At the scalar-relativistic r2SCAN level, a pair of neutral Ta atoms in vacuum (lowest-energy spin-unrestricted solution found) shows an expectation value of the total spin-squared operator S² at r = 1.5 Å of 0.00, an expectation value of the total spin-squared operator S² at r = 1.6 Å of 2.00, an expectation value of the total spin-squared operator S² at r = 1.8 Å of 1.42 and an expectation value of the total spin-squared operator S² at r = 2 Å of 1.34. According to scalar-relativistic r2SCAN, the Mn–Lu pair (neutral atoms, isolated) (lowest-energy spin-unrestricted solution found) has an expectation value of the total spin-squared operator S² at r = 0.7 Å of 0.00, an expectation value of the total spin-squared operator S² at r = 0.8 Å of 0.00, an expectation value of the total spin-squared operator S² at r = 0.9 Å of 0.00, an expectation value of the total spin-squared operator S² at r = 1 Å of 0.00, an expectation value of the total spin-squared operator S² at r = 1.1 Å of 0.00 and an expectation value of the total spin-squared operator S² at r = 1.2 Å of 0.00. According to scalar-relativistic r2SCAN, an isolated pair of neutral H and Re atoms (lowest electronic state found, spin-unrestricted) has an expectation value of the total spin-squared operator S² at r = 1.3 Å of 6.03 and an expectation value of the total spin-squared operator S² at r = 1.4 Å of 6.04. At the scalar-relativistic r2SCAN level, an isolated pair of neutral F and Sn atoms (lowest electronic state found, spin-unrestricted) shows an expectation value of the total spin-squared operator S² at r = 0.2 Å of 0.76, an expectation value of the total spin-squared operator S² at r = 0.25 Å of 0.76, an expectation value of the total spin-squared operator S² at r = 0.3 Å of 0.76, an expectation value of the total spin-squared operator S² at r = 0.35 Å of 0.76, an expectation value of the total spin-squared operator S² at r = 0.4 Å of 3.76 and an expectation value of the total spin-squared operator S² at r = 0.45 Å of 3.76. According to scalar-relativistic r2SCAN, the Zn–As pair (neutral atoms, isolated) (lowest-energy spin-unrestricted solution found) has an expectation value of the total spin-squared operator S² at r = 0.6 Å of 0.75, an expectation value of the total spin-squared operator S² at r = 0.7 Å of 0.75, an expectation value of the total spin-squared operator S² at r = 0.8 Å of 0.76, an expectation value of the total spin-squared operator S² at r = 0.9 Å of 0.76, an expectation value of the total spin-squared operator S² at r = 1 Å of 0.76 and an expectation value of the total spin-squared operator S² at r = 1.1 Å of 0.76. According to scalar-relativistic r2SCAN, an isolated pair of neutral Li and Lu atoms (lowest electronic state found, spin-unrestricted) has an expectation value of the total spin-squared operator S² at r = 0.125 Å of 12, an expectation value of the total spin-squared operator S² at r = 0.15 Å of 6.01, an expectation value of the total spin-squared operator S² at r = 0.2 Å of 6.01, an expectation value of the total spin-squared operator S² at r = 0.25 Å of 6.01, an expectation value of the total spin-squared operator S² at r = 0.3 Å of 6.01 and an expectation value of the total spin-squared operator S² at r = 0.35 Å of 6.01. At the scalar-relativistic r2SCAN level, the S–Co pair (neutral atoms, isolated) (lowest-energy spin-unrestricted solution found) shows an expectation value of the total spin-squared operator S² at r = 0.2 Å of 0.75, an expectation value of the total spin-squared operator S² at r = 0.25 Å of 0.77, an expectation value of the total spin-squared operator S² at r = 0.3 Å of 0.82, an expectation value of the total spin-squared operator S² at r = 0.35 Å of 1.10, an expectation value of the total spin-squared operator S² at r = 0.4 Å of 0.76 and an expectation value of the total spin-squared operator S² at r = 0.45 Å of 0.75. At the scalar-relativistic r2SCAN level, the F–Cl pair (neutral atoms, isolated) (lowest-energy spin-unrestricted solution found) shows an expectation value of the total spin-squared operator S² at r = 0.1 Å of 2.00, an expectation value of the total spin-squared operator S² at r = 0.125 Å of 2.00, an expectation value of the total spin-squared operator S² at r = 0.15 Å of 2.00, an expectation value of the total spin-squared operator S² at r = 0.2 Å of 2.00, an expectation value of the total spin-squared operator S² at r = 0.25 Å of 2.00 and an expectation value of the total spin-squared operator S² at r = 0.3 Å of 2.00. At the scalar-relativistic r2SCAN level, the Mo–Cd pair (neutral atoms, isolated) (lowest-energy spin-unrestricted solution found) shows an expectation value of the total spin-squared operator S² at r = 0.35 Å of 6.02, an expectation value of the total spin-squared operator S² at r = 0.4 Å of 2.06, an expectation value of the total spin-squared operator S² at r = 0.45 Å of 6.04, an expectation value of the total spin-squared operator S² at r = 0.5 Å of 12.03, an expectation value of the total spin-squared operator S² at r = 0.6 Å of 2.04 and an expectation value of the total spin-squared operator S² at r = 0.7 Å of 2.03. At the scalar-relativistic r2SCAN level, the He–Ag pair (neutral atoms, isolated) (lowest-energy spin-unrestricted solution found) shows an expectation value of the total spin-squared operator S² at r = 0.7 Å of 0.75, an expectation value of the total spin-squared operator S² at r = 0.8 Å of 0.75, an expectation value of the total spin-squared operator S² at r = 0.9 Å of 0.75, an expectation value of the total spin-squared operator S² at r = 1 Å of 0.75, an expectation value of the total spin-squared operator S² at r = 1.1 Å of 0.75 and an expectation value of the total spin-squared operator S² at r = 1.2 Å of 0.75. According to scalar-relativistic r2SCAN, the Mo–Hf pair (neutral atoms, isolated) (lowest-energy spin-unrestricted solution found) has an expectation value of the total spin-squared operator S² at r = 0.8 Å of 0.00, an expectation value of the total spin-squared operator S² at r = 0.9 Å of 0.00, an expectation value of the total spin-squared operator S² at r = 1 Å of 0.00, an expectation value of the total spin-squared operator S² at r = 1.1 Å of 0.00, an expectation value of the total spin-squared operator S² at r = 1.2 Å of 0.00 and an expectation value of the total spin-squared operator S² at r = 1.3 Å of 0.00. At the scalar-relativistic r2SCAN level, a pair of neutral Li atoms in vacuum (lowest-energy spin-unrestricted solution found) shows an expectation value of the total spin-squared operator S² at r = 2 Å of 0.00 and an expectation value of the total spin-squared operator S² at r = 2.2 Å of 0.00. According to scalar-relativistic r2SCAN, the H–I pair (neutral atoms, isolated) (lowest-energy spin-unrestricted solution found) has an expectation value of the total spin-squared operator S² at r = 0.25 Å of 0.00, an expectation value of the total spin-squared operator S² at r = 0.3 Å of 0.00, an expectation value of the total spin-squared operator S² at r = 0.35 Å of 0.00, an expectation value of the total spin-squared operator S² at r = 0.4 Å of 0.00, an expectation value of the total spin-squared operator S² at r = 0.45 Å of 0.00 and an expectation value of the total spin-squared operator S² at r = 0.5 Å of 0.00. According to scalar-relativistic r2SCAN, the Sb–Xe pair (neutral atoms, isolated) (lowest-energy spin-unrestricted solution found) has an expectation value of the total spin-squared operator S² at r = 0.35 Å of 3.75, an expectation value of the total spin-squared operator S² at r = 0.4 Å of 3.76, an expectation value of the total spin-squared operator S² at r = 0.45 Å of 0.75, an expectation value of the total spin-squared operator S² at r = 0.5 Å of 0.75, an expectation value of the total spin-squared operator S² at r = 0.6 Å of 3.76 and an expectation value of the total spin-squared operator S² at r = 0.7 Å of 0.76. According to scalar-relativistic r2SCAN, the K–Co pair (neutral atoms, isolated) (lowest-energy spin-unrestricted solution found) has an expectation value of the total spin-squared operator S² at r = 0.2 Å of 2.01, an expectation value of the total spin-squared operator S² at r = 0.25 Å of 2.00, an expectation value of the total spin-squared operator S² at r = 0.3 Å of 2.01, an expectation value of the total spin-squared operator S² at r = 0.35 Å of 2.01, an expectation value of the total spin-squared operator S² at r = 0.4 Å of 2.01 and an expectation value of the total spin-squared operator S² at r = 0.45 Å of 2.01. At the scalar-relativistic r2SCAN level, the H–K pair (neutral atoms, isolated) (lowest-energy spin-unrestricted solution found) shows an expectation value of the total spin-squared operator S² at r = 0.05 Å of 0.00, an expectation value of the total spin-squared operator S² at r = 0.07 Å of 0.00, an expectation value of the total spin-squared operator S² at r = 0.1 Å of 0.23, an expectation value of the total spin-squared operator S² at r = 0.125 Å of 0.40, an expectation value of the total spin-squared operator S² at r = 0.15 Å of 0.57 and an expectation value of the total spin-squared operator S² at r = 0.2 Å of 2.00. At the scalar-relativistic r2SCAN level, an isolated pair of neutral Al and Kr atoms (lowest electronic state found, spin-unrestricted) shows an expectation value of the total spin-squared operator S² at r = 1.1 Å of 0.78, an expectation value of the total spin-squared operator S² at r = 1.2 Å of 0.78, an expectation value of the total spin-squared operator S² at r = 1.3 Å of 0.77, an expectation value of the total spin-squared operator S² at r = 1.4 Å of 0.77, an expectation value of the total spin-squared operator S² at r = 1.5 Å of 0.77 and an expectation value of the total spin-squared operator S² at r = 1.6 Å of 0.77. According to scalar-relativistic r2SCAN, the C–Ir pair (neutral atoms, isolated) (lowest-energy spin-unrestricted solution found) has an expectation value of the total spin-squared operator S² at r = 0.5 Å of 0.76, an expectation value of the total spin-squared operator S² at r = 0.6 Å of 0.76, an expectation value of the total spin-squared operator S² at r = 0.7 Å of 0.75, an expectation value of the total spin-squared operator S² at r = 0.8 Å of 0.75, an expectation value of the total spin-squared operator S² at r = 0.9 Å of 0.75 and an expectation value of the total spin-squared operator S² at r = 1 Å of 0.75. At the scalar-relativistic r2SCAN level, the Ge–Sb pair (neutral atoms, isolated) (lowest-energy spin-unrestricted solution found) shows an expectation value of the total spin-squared operator S² at r = 0.7 Å of 0.76, an expectation value of the total spin-squared operator S² at r = 0.8 Å of 0.75, an expectation value of the total spin-squared operator S² at r = 0.9 Å of 0.75, an expectation value of the total spin-squared operator S² at r = 1 Å of 0.75, an expectation value of the total spin-squared operator S² at r = 1.1 Å of 0.75 and an expectation value of the total spin-squared operator S² at r = 1.2 Å of 0.75. According to scalar-relativistic r2SCAN, the Cr–Y pair (neutral atoms, isolated) (lowest-energy spin-unrestricted solution found) has an expectation value of the total spin-squared operator S² at r = 2 Å of 4.34 and an expectation value of the total spin-squared operator S² at r = 2.2 Å of 4.86. According to scalar-relativistic r2SCAN, a pair of neutral As atoms in vacuum (lowest-energy spin-unrestricted solution found) has an expectation value of the total spin-squared operator S² at r = 0.25 Å of 0.00, an expectation value of the total spin-squared operator S² at r = 0.3 Å of 2.00, an expectation value of the total spin-squared operator S² at r = 0.35 Å of 2.01, an expectation value of the total spin-squared operator S² at r = 0.4 Å of 2.01, an expectation value of the total spin-squared operator S² at r = 0.45 Å of 2.00 and an expectation value of the total spin-squared operator S² at r = 0.5 Å of 2.00. According to scalar-relativistic r2SCAN, the Ni–Sn pair (neutral atoms, isolated) (lowest-energy spin-unrestricted solution found) has an expectation value of the total spin-squared operator S² at r = 1.3 Å of 2.07, an expectation value of the total spin-squared operator S² at r = 1.4 Å of 2.01, an expectation value of the total spin-squared operator S² at r = 1.5 Å of 0.00, an expectation value of the total spin-squared operator S² at r = 1.6 Å of 0.00, an expectation value of the total spin-squared operator S² at r = 1.8 Å of 0.00 and an expectation value of the total spin-squared operator S² at r = 2 Å of 0.13. At the scalar-relativistic r2SCAN level, an isolated pair of neutral N atoms (lowest electronic state found, spin-unrestricted) shows an expectation value of the total spin-squared operator S² at r = 0.25 Å of 2.00, an expectation value of the total spin-squared operator S² at r = 0.3 Å of 2.00, an expectation value of the total spin-squared operator S² at r = 0.35 Å of 0.00, an expectation value of the total spin-squared operator S² at r = 0.4 Å of 0.00, an expectation value of the total spin-squared operator S² at r = 0.45 Å of 0.00 and an expectation value of the total spin-squared operator S² at r = 0.5 Å of 0.00. According to scalar-relativistic r2SCAN, the Ar–Sb pair (neutral atoms, isolated) (lowest-energy spin-unrestricted solution found) has an expectation value of the total spin-squared operator S² at r = 0.6 Å of 3.76, an expectation value of the total spin-squared operator S² at r = 0.7 Å of 3.76, an expectation value of the total spin-squared operator S² at r = 0.8 Å of 3.76, an expectation value of the total spin-squared operator S² at r = 0.9 Å of 0.76, an expectation value of the total spin-squared operator S² at r = 1 Å of 0.76 and an expectation value of the total spin-squared operator S² at r = 1.1 Å of 0.76.